DFT results

| compound | case | method | remark | result |
|---|---|---|---|---|
| P42/nmc-phase ZrO2 whose cation sites are 6.25% Er and whose O sites are 1.56% vacant, the vacancies compensating the dopant | film constrained in plane to the (001) net of the polar phase, biaxially strained by 0%, own lowest-energy orientation, alloy modeled by one Zr30Er2O63 SQS | r²SCAN+rVV10 | - | crystal volume per cation-sublattice site 34.10 Å3; average in-plane stress (positive = tensile, negative = compressive) 2.1 GPa |
| polar orthorhombic (Pca21) ZrO2 with Ca on 6.25% of the cation sites and compensating vacancies on 3.12% of the O sites | cell relaxed to zero stress, single Zr30Ca2O62 SQS, all units switched together through Pbcm, oxygen penetrating the cation planes | r²SCAN+rVV10 | the polar phase is strongly distorted | transition-state cell volume normalized per cation site 33.58 Å3; calculated energy band gap (at the transition state) 3.7 eV |
| polar orthorhombic (Pca21) Hf0.5Zr0.5O2 with Cd on 3.12% of the cation sites and compensating vacancies on 1.56% of the O sites | cell relaxed to zero stress, single Zr16Hf15CdO63 SQS, all units switched together through Pbcm, oxygen penetrating the cation planes | r²SCAN+rVV10 | - | transition-state cell volume normalized per cation site 32.87 Å3; calculated energy band gap (at the transition state) 3.2 eV |
| Pca2₁ ZrO2 with 6.25% Ti on the cation sites | (001) film, -3% epitaxial strain, one Zr30Ti2O64 SQS supercell | r²SCAN+rVV10 | - | crystal volume per cation-sublattice site 32.26 Å3; mean polar displacement of the anions from their fluorite sites 0.317 Å; average in-plane stress (positive = tensile, negative = compressive) -14.6 GPa |
| wurtzite AlN with Zn on 8.33% of the cation sites and Zr on 8.33% of the cation sites | (0001) film at +1% biaxial strain, one quasi-random Al40Zn4Zr4N48 cell | r²SCAN+rVV10 | - | crystal volume per cation-sublattice site 22.01 Å3; axial ratio c/a 1.557; mean wurtzite u value 0.3886; average in-plane stress (positive = tensile, negative = compressive) 4.0 GPa |
| nonpolar layered hexagonal GaN in which the layers are held flat, beryllium substitutes for 18.8% of the cations and 6.25% of the nitrogen sites are left empty to compensate | cell and ions relaxed to zero stress, single Ga39Be9N45 SQS cell | r²SCAN+rVV10 | - | crystal volume per cation-sublattice site 21.10 Å3; axial ratio c/a 1.389 |
| Gd,Si-codoped polar orthorhombic (Pca2_1) ZrO2 with Gd on 12.5% and Si on 6.25% of the cation sites and compensating vacancies on 3.12% of the O sites | cell relaxed to zero stress, single Zr26Gd4Si2O62 SQS, all units switched together through Pbcm, oxygen penetrating the cation planes | r²SCAN+rVV10 | the polar phase is strongly distorted; 4f levels left out | transition-state cell volume normalized per cation site 34.03 Å3; calculated energy band gap (at the transition state) 3.9 eV |
| NaCl-type GaN with 25% Ca and 12.5% Ta substitution on the cation sublattice | cell and ions relaxed to zero stress, single Ga30Ca12Ta6N48 SQS cell | r²SCAN+rVV10 | - | crystal volume per cation-sublattice site 23.10 Å3 |
| ZrO2:(Sc,F) in the polar Pca2₁ phase, 6.25% cation-site Sc and 3.12% anion-site F | cell and ions relaxed to zero stress, single Zr30Sc2O62F2 SQS cell | r²SCAN+rVV10 | - | crystal volume per cation-sublattice site 33.87 Å3; mean polar displacement of the anions from their fluorite sites 0.287 Å |
| wurtzite Ga0.75Sc0.25N with La on 4.17% of the cation sites | stress-free, one quasi-random Ga34Sc12La2N48 cell | r²SCAN+rVV10 | - | crystal volume per cation-sublattice site 24.67 Å3; axial ratio c/a 1.581; mean wurtzite u value 0.3853 |
| polar orthorhombic (Pca21) HfO2 | (001) film at 0% biaxial strain, uniform polarization reversal with oxygen crossing the cation planes, through Pbcm | r²SCAN+rVV10 | - | transition-state cell volume normalized per cation site 32.24 Å3; calculated energy band gap (at the transition state) 5.0 eV |
| polar orthorhombic (Pca21) ZrO2 with Mg on 3.12% of the cation sites and compensating vacancies on 1.56% of the O sites | ε = +1% (biaxial), (111) film, Zr31MgO63 SQS supercell, uniform P reversal, oxygen moving across the cation planes via a Pbcm structure | r²SCAN+rVV10 | - | transition-state cell volume normalized per cation site 33.75 Å3; calculated energy band gap (at the transition state) 3.8 eV |
| ZrO2, polar orthorhombic phase (Pca21) | (111) film, biaxial in-plane strain of +2% | r²SCAN+rVV10 | - | crystal volume per cation-sublattice site 34.68 Å3; mean polar displacement of the anions from their fluorite sites 0.264 Å; average in-plane stress (positive = tensile, negative = compressive) 6.3 GPa |
| Ga-doped wurtzite Al0.75Sc0.25N with Ga on 16.7% of cation sites | stress-free, single Al28Sc12Ga8N48 special quasirandom structure, lowest-barrier path found without constraints for polarization reversal in 48 formula units | r²SCAN+rVV10 | - | transition-state cell volume normalized per cation site 23.18 Å3; axial ratio c/a at the transition state 1.568; calculated energy band gap (at the transition state) 3.3 eV |
| Mg-doped wurtzite ZnO with Mg on 66.7% of cation sites | (0001) film, +2% epitaxial strain, one Mg32Zn16O48 SQS supercell | r²SCAN+rVV10 | - | crystal volume per cation-sublattice site 23.61 Å3; axial ratio c/a 1.487; mean wurtzite u value 0.4036; average in-plane stress (positive = tensile, negative = compressive) 2.9 GPa |
| Lu-doped wurtzite AlN with Lu on 33.3% of cation sites | ε = +2% (biaxial), (0001) film, Al32Lu16N48 SQS supercell, collective wurtzite-to-wurtzite inversion via the layered-hexagonal geometry | r²SCAN+rVV10 | - | transition-state cell volume normalized per cation site 22.63 Å3; axial ratio c/a at the transition state 1.356; calculated energy band gap (at the transition state) 1.8 eV |